First-principles data

crystal, case, method, remark, result
O2 at the Se site of a free-standing CdI2-type (1T) PtSe2 monolayer, -, HSE06 hybrid DFT, "depends on the cell's size; a hybrid suits the metal reservoir poorly; a lower bound, as the guest's own compounds aren't counted; not checked against measurements", "defect formation energy in the neutral charge state, Pt-rich limit, O2 gas as the O reservoir -0.39 eV; defect formation energy in the neutral charge state, Se-rich limit, O2 gas as the O reservoir 0.38 eV"
F/a-HfO2 at 6.7 F atoms nm⁻², surface Hf atom (bonded to 5 O and F; 3.2 Å below the surface's top heavy atom; one of 2 alike), r2SCAN ΔSCF on r2SCAN+rVV10 geometries, "its lab check passed, but had no case like this; one small patch, and a learned potential made the glass; the surface is metastable, as it has a lower form; less sure for a transition metal in a compound", Hf 4f7/2 core-level shift with respect to the substrate line 0.64 eV; ΔBE_initial(Hf 4f7/2) vs. substrate peak 0.48 eV; final-state component of the Hf 4f7/2 CLS (referenced to the substrate line) 0.16 eV
reaction of HF with Ga(OH)2(H2O)–PH2 (model compound for GaP) that cleaves the Ga–P linkage in aqueous solution, "1 further explicit water, etchant at 1 mol/L, a path on which the metal first binds the new group", PBE0-D3(BJ)/SMD//B3LYP-D4, this method missed its lab check; includes the metal's uptake of water; the metal may hold too few waters, "Gibbs free energy of the reactant complex relative to the separated reactants at 25 °C -14.0 kJ/mol; relative Gibbs free energy of TS1 (Ga-F bond forming and 2 H transfers, 25 °C, separated reactants set to zero) 25.0 kJ/mol; free energy of intermediate 1 (bond not yet cleaved, new ligand other than water bound to the metal) at 25 °C with respect to the separated reactants -30.5 kJ/mol; ΔG(separated reactants → TS2) at 25 °C with 3 H transfers in TS2 27.3 kJ/mol; Gibbs energy of the 2nd intermediate with respect to the infinitely separated reactants at 25 °C (bond retained, new group other than water coordinated to the metal) -3.1 kJ/mol; relative Gibbs energy of the post-reaction complex (25 °C, separated reactants as zero) -15.0 kJ/mol"
α-cristobalite SiO2(101) with 4.9 single silanols per nm², "bis(ethylcyclopentadienyl)ruthenium adsorbed on a full inhibitor layer of (dimethylamino)trimethylsilane (bound by SiMe3(NMe2) + H* → SiC3H9* + C2H7N; 2.5 per nm²), less one molecule per cell,, 1.63 nm² cell", transition-state theory on HSE06-D3(BJ)//r2SCAN+rVV10, not checked against measurements; with estimated vibrations, "Arrhenius activation energy Ea,des for desorption of the intact molecule, T = 250 °C 0.77 eV; base-10 logarithm of the rate constant for desorption of the intact molecule in s⁻¹ at 150 °C 9.0; base-10 logarithm of the rate constant for desorption of the intact molecule in s⁻¹ at 250 °C 10.8; base-10 logarithm of the rate constant for desorption of the intact molecule in s⁻¹ at 350 °C 12.0"
"Be-doped InAs (F-43m, 2.8×10²⁰ cm⁻³, 1.56% of In sites substituted)", "periodic array of neutral dopants, at the undoped r2SCAN+rVV10 lattice, no spin-orbit coupling", r2SCAN meta-GGA, the same calculation in HSE06 missed its lab check, "calculated energy gap change due to doping, between the band edges of host character 0.019 eV"
hydroxylated m-ZrO2(-111) (4.5 bridging OH nm⁻²), "reaction O-H* + SiCl4 → O-SiCl3* + HCl (first ligand exchange), 1.33 nm² cell", r2SCAN+rVV10, the saddle covers only part of the step, "zero-point vibrational energy (ZPVE) correction to the barrier height, measured from the adsorbed state -0.02 eV; difference in zero-point energy between the transition state and the separated reactants 0.02 eV"
gaseous Ti(C5Me5)(OMe)3, name: trimethoxo(pentamethylcyclopentadienyl)titanium, ωB97M-V//ωB97X-D3(BJ), -, C 2p AO contribution to the ionized MO (vertical ionization) 72 %; Ti 3d AO contribution to the ionized MO (vertical ionization) 10 %; H 1s AO contribution to the ionized MO (vertical ionization) 9 %; O 2p AO contribution to the ionized MO (vertical ionization) 8 %; root-mean-square radius of the orbital emptied on vertical ionisation 2.1 Å
gaseous PtH, name: platinum monohydride, ωB97M-V//ωB97X-D3(BJ), -, proportion of Pt 6s character in the extra electron's orbital in the optimised anion structure 62 %; proportion of Pt 5d character in the extra electron's orbital in the optimised anion structure 36 %; excess-electron orbital RMS radius (optimised anion) 1.8 Å
gas-phase reaction Zr(OH)2 → Zr(OH) + OH, -, ωB97M-V//PBE0-D3(BJ), not checked against measurements; spin-contaminated; a ground state's spin is unsure, bond-breaking enthalpy at 298 K 529.1 kJ/mol; Gibbs free energy change of the reaction at 298 K and 1 bar 488 kJ/mol; Gibbs free energy change of the reaction at 500 K and 1 bar 459 kJ/mol; Gibbs free energy change of the reaction at 700 K and 1 bar 430 kJ/mol
"In-Ga-Zn oxide (amorphous, 4:1:1 metal atomic ratio)", "Ga atom (bonded to 4 O; 3.93 Å from the defect) at an O vacancy (charge +2; the missing O was bonded to 2 In, 1 Ga and 1 Zn; nearest metals Ga at 2.3 Å, In at 2.3 Å, In at 2.5 Å, Zn at 2.7 Å and In at 3.6 Å)", r2SCAN meta-GGA, such values missed their lab check; a learned potential made the glass; includes a lasting rearrangement of the glass, ⁷¹Ga NMR quadrupolar coupling parameter C_Q 27.1 MHz; η (EFG) 0.81
antipolar orthorhombic (Pbca) HfO2 with Al on 6.25% of the cation sites and compensating vacancies on 1.56% of the O sites, "clamped to the polar phase's (001) plane at 0% biaxial strain, in its own lowest orientation, one quasi-random Hf30Al2O63 cell", r2SCAN meta-GGA, not checked against measurements, relative energy with respect to the ferroelectric Pca2_1 film 5.4 meV per formula unit
the gas-phase ion-pair formation e⁻ + AlMe(OMe)2 → Al(OMe)2⁺ + CH3⁻ + e⁻, -, CCSD(T)//ωB97X-D3(BJ), not checked against measurements, reaction threshold energy from thermochemistry at 0 K 10.35 eV